DFT results

Crystal & Case & Method & Remark & Result \\
\hline
amorphous SiO$_{2}$ with 4.1 OH per 100 Å² of surface & reaction O-H* + SiH2I2 → O-SiHI2* + H2 at a full inhibitor layer of (dimethylamino)trimethylsilane (bound by SiMe3(NMe2) + H* → SiC3H9* + C2H7N; 2.8 per nm²), less one molecule per cell,, surface cell area 1.45 nm² & r²SCAN+rVV10 & not checked against measurements; one patch of a glass that a learned potential made; the slab has a lower form & energy of the adsorbed products relative to the separated reactants -0.78 eV; overall reaction energy, separated reactants to separated products -0.72 eV \\
clean (110) facet of W & reaction CH3S* + H2O → MeSH + OH* at a full inhibitor layer of methanethiol (bound by MeSH → CH3S* + ½ H2; 8.1 per nm²), surface cell area 1.48 nm² & r²SCAN+rVV10 & this method missed its lab check on layers' densities and losses & annealed-surface reaction energy, separated reactants to separated products 0.55 eV \\
amorphous HfO2 with 6.7 OH per nm² & tetrakis(tert-butoxo)hafnium adsorbed on a full inhibitor layer of ethanol (bound by EtOH + OH* → C2H5O* + H2O; 5.9 per nm²), less one molecule per cell,, 1.19 nm² cell & rev-vdW-DF2//r²SCAN+rVV10 & not checked against measurements; crowded by its periodic images; one patch of a glass that a learned potential made & E$_{ads}$ of the molecule (negative = bound) -0.95 eV \\
clean (111) facet of Cu & reaction RuO4 → RuO3* + O* at a full inhibitor layer of 1-octanethiol (bound by OctSH → C8H17S* + ½ H2; 6.1 per nm²), less one molecule per cell,, 10 Pa gas pressure, 1.48 nm² cell & transition-state theory on optB88-vdW//r²SCAN+rVV10 & not checked against measurements; an unconfirmed saddle; its electronic state is in doubt; the product can fall back, so it assumes a further step that takes 1 s; with estimated vibrations & log10 of the net turnover frequency in s⁻¹ at 150 °C, neglecting competing reactions -7.6; log10 of the net turnover frequency in s⁻¹ at 250 °C, neglecting competing reactions -6.0; log10 of the net turnover frequency in s⁻¹ at 350 °C, neglecting competing reactions -4.9 \\
clean TiN (100) facet & reaction C5H13O2Si* + H2O → C5H14O3Si + H* at a full inhibitor layer of trimethoxy(propyl)silane (bound by Si(nPr)(OMe)3 → SiC5H13O2* + CH3O*; 1.7 per nm²), 10 Pa gas pressure, 1.78 nm² cell & transition-state theory on optB88-vdW//r²SCAN+rVV10 & r2SCAN+rVV10 missed its lab check on layers' densities and losses; its electronic state is in doubt; other bonds change too & log10 of the net turnover frequency in s⁻¹ at 150 °C, neglecting competing reactions -11.6; log10 of the net turnover frequency in s⁻¹ at 250 °C, neglecting competing reactions -9.2; log10 of the net turnover frequency in s⁻¹ at 350 °C, neglecting competing reactions -7.6; log10 of the net turnover frequency in s⁻¹ at 450 °C, neglecting competing reactions -6.4 \\